## hafnium zirconate (space group Pc, monoclinic), W_Hf-O_i associate, polar orthorhombic phase, Hf and Zr in alternate (001) planes, charge -2, spin 1, about C1 symmetry, nucleus: Hf with 7 O at 2.04 to 2.25 Å, 3.59 Å from the atom with the most spin
r²SCAN on HSE06 geometries results
atomic spin population (Voronoi partitioning): 0.004 electrons

## 4H-carborundum (space group P6_3mc, hexagonal), aluminum incorporated on the silicon sublattice next to vanadium incorporated on the silicon sublattice, 4H polytype, charge -1, spin 1/2, on the hexagonal site of Si and the quasi-cubic site of Si, about Cs symmetry, nucleus: C with 3 Si at 1.86 to 1.88 Å and 1 V at 1.98 Å, 1.98 Å from the atom with the most spin
r²SCAN on HSE06 geometries results
atomic spin population (Voronoi partitioning): -0.008 electrons

## hafnium(IV) oxide (space group Pca2_1, orthorhombic), Ta_Hf-Zr_Hf associate, charge -1, spin 1, about C1 symmetry, nucleus: Ta with 7 O at 2.12 to 2.30 Å, part of the defect and with the most spin
PBEsol on HSE06 geometries results
remark: the electron may be partly the host's own
atomic spin population (Voronoi partitioning): 1.091 electrons

## diamond cubic Si (space group Fd-3m), Au on Si's site next to S on Si's site, charge 0, spin 1/2, about Cs symmetry, nucleus: Si with 3 Si at 2.32 to 2.36 Å and 1 Au at 2.38 Å, 2.38 Å from the atom with the most spin, mean of 2 alike
PBEsol on HSE06 geometries results
atomic spin population (Voronoi partitioning): 0.140 electrons